## InGaZnO4 in a low-density amorphous state at 5.24 g/cm³, O atom (neighbours Ga at 1.87 Å (which has 4 O), In at 2.02 Å (4 O), Zn at 2.17 Å (4 O); 1.84 Å from the defect) at an O vacancy (charge +2; the missing O was bonded to 1 In, 2 Ga and 1 Zn; nearest metals Ga at 1.9 Å, Ga at 2.0 Å, Zn at 2.1 Å, In at 2.5 Å and Zn at 3.7 Å), 1 eV broadening, energy scale calibrated to ZnO's measured peak
r²SCAN with half a core hole results
remark: not checked against measurements; a learned potential made the glass; includes a lasting rearrangement of the glass
cross section at the 1st of 3 maxima in the O K-edge NEXAFS spectrum: 0.85 Mb
O K-edge XAS peak cross-section (peak 2 of 3): 0.80 Mb
O K-edge absorption cross section at the 3rd of 3 peaks: 0.79 Mb

## a-SiO2 with 4.1 surface OH sites per nm², etch step (*O)SiF3 + PF3(g) → *OPF2 + SiF4(g) (PF3 breaking the last Si-O back bond; once the site has reacted with 2 HF), at the Si that starts bonded to F at 1.56, F at 1.57, F at 1.57 and O at 1.60 Å, whose 1.60 Å bond breaks, 1.45 nm² cell
RPBE//r²SCAN+rVV10 results
remark: not checked against measurements; one patch of a glass that a learned potential made; one site of one small amorphous model; the surface is metastable, as it has a lower form
E_ads of the reactant (negative if bound): 0.31 eV
net energy change from isolated reactants to isolated products: 0.21 eV
ΔE_r for the most favorable site identified (isolated reactants → isolated products): 0.02 eV
reaction energy from separated reactants to adsorbed products: 0.63 eV